Simulation summary

Within LAK on r2SCAN geometries, a Ga atom (bonded to 5 O at 1.82 to 2.01 Å) in amorphous In-Ga-O with In:Ga = 1:5 (defect-free quenched configuration #5) (remark: such values missed their lab check; a learned potential made the glass) is found to have a C_Q (e²qQ/h) of ⁷¹Ga of 20.7 MHz.